83HfO2·17ZrO2 glass was studied in r²SCAN+rVV10 (remark: a learned potential made the glass), where its Cahill-Pohl minimum thermal conductivity at 300 K equals 0.93 W/(m K), its Cahill-Pohl minimum thermal conductivity at high temperature equals 1.0 W/(m K), its longitudinal speed of sound equals 4.88 km/s and its transverse speed of sound equals 2.54 km/s.
Si0.54Sr0.37Y0.09O0.809N0.517 glass was studied in r2SCAN (remark: a learned potential made the glass), where its formation energy equals -2.404 eV/atom.
Within r2SCAN, 45B2O3·21.7Al2O3·33.3CaO glass (remark: a learned potential made the glass) is found to have a static dielectric constant of 6.585.
60.5SiO2·16.3B2O3·14GeO2·9.3SrO glass was studied in r²SCAN+rVV10 (remark: a learned potential made the glass), where its density equals 2.572 g/cm³, its Young's modulus equals 51.214 GPa, its mean coordination of the cations equals 3.949, its mean bond length equals 1.710 Å and its formation energy equals -2.729 eV/atom.